DFT-HSE06 gives orthorhombic ordered W$_{0.75}$Mo$_{0.25}$C(100) surface in Imm2, #44 (slab thickness = 7.2 Å) (remark: doubtful: it includes the strain energy of another functional's geometry) a surface energy γ of 4.15 J m⁻². PET-OMat-S (machine-learned potential) predicts that triclinic ordered BaSn$_{0.75}$Si$_{0.25}$Ge in P1, #1 has a polycrystalline transverse sound velocity of 1.925 km/s and a Debye temperature Θ$_D$ from the average sound velocity of 202.2 K.